Computed values

Within r²SCAN, NiY2Ge3 in #191 is found to have a density of states within about 0.4 eV of the Fermi level of 0.353 states/eV per atom.

Within PET-MAD-S 1.6 (machine-learned potential), Bi3TeS2 in P-3m1 (remark: doubtful: it includes the strain energy of another functional's geometry) is found to have an energy of formation of -0.31 eV/atom.

SrGeF6 in #166 was studied in SOGGA (remark: without LO-TO splitting), where its top optical phonon equals 615 cm-1.

RhNiTi4 in #123 (under biaxial strain of -2% in the (001) plane) was studied in r²SCAN, where its energy relative to the unstrained cell equals 9.973 meV/atom and its mean in-plane stress, positive in tension equals -4.858 GPa.

Within r2SCAN+D3(BJ)-ATM, C4H8N2O2Se in P-1 is found to have a volume of 9.7 Å³/atom.

Ca2NCl in R-3m (+3% shear strain between [1-100] and [11-20]) was studied in GGA-PBEsol, where its mean distance to the nearest neighbour equals 2.522 Å, its shortest distance from Cl to its first shell of neighbours equals 2.907 Å and its longest distance from Cl to its first shell of neighbours equals 2.940 Å.

Within AM05, Pt3NiSi8 in #221 is found to have a volume of 15.1 Å³/atom.

CsTaCl3 in P63/mmc was studied in PET-OMat-S (machine-learned potential), where its lowest optical phonon at the zone centre (negative if imaginary) equals -125.1 cm⁻¹.

Within TASK, BaPd2S4 in P21/m (+0.8% biaxial strain in the (001) plane) is found to have a calculated band gap of 1.29 eV.

SnCdPbTe3 in #156 (under biaxial strain of +3.6% in the (0001) plane) was studied in HSEsol, where its calculated smallest direct gap equals 0.813 eV.

NiRhVTi5 in #25 was studied in PET-OMat-S (machine-learned potential), where its energy of formation equals -0.30 eV/atom.

Within EAM (force field), Ni6Pd in #166 is found to have a shear modulus (Hill average) of 70.18 GPa, a Young's modulus (Hill average) of 184.9 GPa, an elastic constant C11 of 289.3 GPa, an elastic constant C12 of 123.1 GPa, an elastic constant C13 of 99.86 GPa and an elastic constant C33 of 295.8 GPa.